* the second transition state in the aqueous cleavage of the Ga-N bond of GaF2(H2O)-NHGa(OH)2(H2O) (a cluster model of GaN) by HF with H3O⁺, 3 further explicit waters, etchant at 1 mol/L, its parts already together, a path on which the metal first binds the new group; at this point: Ga-N breaks and H transfer: B3LYP-D4/C-PCM Ga–N distance to the leaving group 2.888 Å, imaginary frequency (absolute value) 170 1/cm